First-principles data

HSE06 on r2SCAN geometries predicts that a Ga atom (bonded to 4 O; 3.22 Å from the defect) at an O vacancy (charge 0; the missing O was bonded to 2 Ga and 1 Zn; nearest metals Ga at 1.7 Å, Zn at 1.7 Å, Ga at 2.4 Å, Ga at 3.2 Å and Ga at 3.5 Å) in amorphous ternary oxide containing gallium and zinc in a mole ratio of 2 to 1 (remark: such values missed their lab check; a learned potential made the glass) has a C_Q(⁷¹Ga) of 16.4 MHz. r2SCAN with semicore states predicts that a Ga atom (bonded to 4 O at 1.78 to 1.90 Å) in amorphous ternary oxide containing indium and gallium in a mole ratio of 1 to 2 (sample 3, generated by quenching, no defect introduced) (remark: such values missed their lab check; a learned potential made the glass) has a C_Q(⁷¹Ga) of -30.0 MHz. LAK on r2SCAN geometries gives a Ga atom (bonded to 4 O; to 6 O without the defect; 3.97 Å from the defect) at interstitial H (charge -1; as H on metal; nearest metals In at 1.9 Å, In at 2.1 Å, Ga at 2.8 Å, In at 3.0 Å and Ga at 3.0 Å) in amorphous In-Ga-Zn oxide (In:Ga:Zn = 1:4:1) (remark: such values missed their lab check; a learned potential made the glass; usually not the lowest form at this charge) a C_Q(⁷¹Ga) of 22.3 MHz. LAK on r2SCAN geometries predicts that a Ga atom (bonded to 4 O; 3.37 Å from the defect) at an O vacancy with one H 3.9 Å away (charge -1; as H on metal; the missing O was bonded to 1 In, 2 Ga and 1 Zn; the metals nearest to the vacant site are Zn at 1.5 Å, Ga at 1.8 Å, Ga at 2.1 Å, Zn at 2.6 Å and In at 3.6 Å) in amorphous In-Ga-Zn-O (In:Ga:Zn = 2:3:1) (remark: such values missed their lab check; a learned potential made the glass; metals trap two of the electrons, and in HSE06 such forms are almost never as stable as charge +1) has a C_Q(⁷¹Ga) of -14.4 MHz.